Formula, Space group, Case, Functional, Remark, Surface energy σ [J m⁻²]
(021)-oriented orthorhombic C2 Hf1 N2 Ta1 Zr2 surface, Cmmm, -, r2SCAN, -, 1.72
(100)-oriented orthorhombic B6 Ba1 K1 Se1 surface, C2221, -, r2SCAN, may be polar, 0.60
(0001)-oriented hexagonal O25 Si6 Sr4 Y6 surface, P-6, -, r2SCAN, may be polar, 1.30
Sc5Ta2N8, C2/m, (221) surface, r2SCAN, -, 1.30
(001)-oriented CdSnP2 chalcopyrite surface, -, -, r2SCAN, -, 0.72
(100)-oriented tetragonal Ge12 K1 Na3 P12 surface, P4/m, -, r2SCAN+rVV10, may be polar, 0.49
HfSe3, P21/m, (10-3) surface, r2SCAN+rVV10, -, 0.33
(010)-oriented monoclinic Cd(OH)2 surface, -, another cut, r2SCAN, -, 0.64